Task: estimate the r2SCAN result for BaGe3Te4 (space group Pm) ((100) in-plane biaxial strain of +1.5%).
Answer: longest distance from Ba to its first shell of neighbours 3.747 Å and strain normal to the (100) plane -1.957 %

Task: estimate the MACE-MPA-0 (machine-learned potential) result for BaCaTi2O6 (space group Amm2) (+3% biaxial strain in the (010) plane, other dimensions held).
Answer: energy relative to the unstrained cell 18.91 meV/atom and mean in-plane stress, positive in tension 7.189 GPa

Q: What does r2SCAN give for Ru3Ag2Mn7 (space group P3m1) (remark: doubtful)?
A: The magnetic moment is 1.91 μB per atom.

Task: estimate the MACE-MPA-0 (machine-learned potential) result for Co2Pd5Cu (space group I4/mmm) (remark: without LO-TO splitting).
Answer: highest zone-center phonon 242 cm⁻¹

Q: What does r2SCAN give for SrSe2 (space group Pnnm)?
A: The computed band gap is 1.80 eV.

Q: What does PBEsol give for Mg3YTe4 (space group Cmmm) (+3% biaxial strain in the (001) plane, other dimensions held)?
A: The reflectance at 589 nm is 27.08 %, the refractive index at 589 nm is 3.146, the extinction coefficient at 589 nm is 0.258, the refractive index at 193 nm is 1.162 and the extinction coefficient at 193 nm is 2.097.

Task: estimate the HSE06+D3 result for ZrPt2Se6 (space group C2/m) (+1.2% biaxial strain in the (001) plane).
Answer: volume 23.1 Å³ per atom

Task: estimate the r2SCAN result for NiPtPd4Au2 (space group I4/mmm).
Answer: volume 15.2 Å³ per atom

Task: estimate the HISS result for Fe8Co4GaGe3 (space group P-43m).
Answer: computed band gap 0.00 eV

Task: estimate the PBEsol result for Ag2HgSiSe4 (space group Pmn21).
Answer: volume 25.1 Å³ per atom

Task: estimate the HSE06 result for Gd3NbO7 (space group C2221) (at 5 GPa).
Answer: largest spin moment on one atom 6.841 μB

Task: estimate the PET-OMat-S (machine-learned potential) result for YCrB4 (space group Cmmm).
Answer: bulk modulus 208 GPa

Q: What does HSE06 give for K2AgMnBr6 (space group C2/m) (antiferromagnetic order between adjacent (010) planes)?
A: The largest spin moment on one atom is 4.121 μB.

Q: What does WC give for Hf3VFe4 (space group P4/mmm)?
A: The formation energy is -0.26 eV per atom.

Q: What does WC give for Mn3FePd2 (space group P4/mmm)?
A: The magnetic moment is 1.86 μB per atom.

Q: What does mBEEF give for CsBe4As3 (space group P4/mmm)?
A: The hole mass (harmonic mean over directions) is 0.289 m_e.